Calculated properties

HSE06 gives substitutional In on the Al site (In_Al) in alpha-aluminum oxide (in its lowest form at each charge) (remark: the supercell may bias an open shell's anisotropy; not checked against measurements) a slope of the formation energy with tensile biaxial strain in the (001) plane (charge +1, Fermi level at the valence band top) of -247 meV/%, a slope of the formation energy with tensile strain under uniaxial stress along [100] (charge +1, Fermi level at the valence band top, minimum over orientations) of -99 meV/% and a slope of the formation energy with tensile strain under uniaxial stress along [100] (charge +1, Fermi level at the valence band top, maximum over orientations) of -81 meV/%.